Compound, Symmetry, Case, Theory, Result
BiO2 (110) surface, "C2/c, no. 15", "terminated by half a plane of Bi, with O beneath", DFT (r2SCAN), out-of-plane displacement of outer bismuth atoms (positive away from the slab centre) -0.08 angstrom
Y2ZnO4, C2/m, "(100) surface, ending in O over O and Y", DFT (r2SCAN), out-of-plane displacement of outer oxygen atoms (positive away from the slab centre) -0.12 angstrom